Computed values

Formula & Space group & Functional & Remark & Mixing enthalpy with respect to P-4m2 La2TiZnAs2O2 and P-4m2 La2TiZnBi2O2 [meV/atom] \\
\hline
La4Ti2Zn2BiAs3O4 & Fmm2 & r2SCAN+D3(BJ) & doubtful: it includes the strain energy of another functional's geometry & 8.272 \\